{"compound": "K3Ce3HfS8", "space_group": "R-3m", "method": "r2SCAN+rVV10", "atomic volume [Å^3/atom]": 28.5}
{"compound": "CrHfN2", "space_group": "I41/amd, #141", "method": "r2SCAN meta-GGA", "plasma frequency ωp [eV]": 5.60, "root mean square (RMS) electron velocity on the Fermi surface [×10⁵ m/s]": 6.40, "ρ0λ product [×10⁻¹⁶ Ω m²]": 11.3, "min. plasma freq. [eV]": 4.11, "maximum plasma frequency [eV]": 6.21, "best-axis ρλ [×10⁻¹⁶ Ω m²]": 8.96}
{"compound": "cubic Laves phase UMn2", "method": "r2SCAN meta-GGA", "avg. Bader vol. (U) [Å³]": 21.4, "avg. Bader vol. (Mn) [Å³]": 13.7}
{"compound": "Ca2Pt4Al3", "space_group": "Cmce, #64", "method": "r2SCAN meta-GGA", "bulk resistivity times mean free path along the axis where the product is largest [×10⁻¹⁶ Ω m²]": 21.7}